r2SCAN meta-GGA run on La2RhCuPb (Pmc21) finished: cell volume per atom = 24.4 Å3/atom
r2SCAN meta-GGA run on K2NiF4-type rubidium tetrafluorozincate finished: cell volume per atom = 16.7 Å3/atom
DFT (PBE) run on YRu2Si2 (I4/mmm) finished: density ρ = 6.89 g/cm³, E_compound − E_competing phases = -152 meV atom⁻¹, atomization energy per atom = 6.26 eV/atom, N(EF) = 0.48 per eV per atom
r2SCAN+rVV10 run on ZnNiF6 (P-31c) finished: formation enthalpy = -2.04 eV/atom
r2SCAN meta-GGA run on Zr2Cu3P4 (Pm) finished: net spin moment = 0.00 μ_B/atom
r2SCAN meta-GGA run on LaPdAs (P6_3/mmc) finished: formation enthalpy = -1.40 eV/atom
DFT (PBE) run on ThAu2Pb (Fm-3m) finished: formation enthalpy = -0.55 eV/atom
r2SCAN+rVV10 run on HfAsSe(001) surface (P4/nmm) finished: vacuum work function = 4.42 eV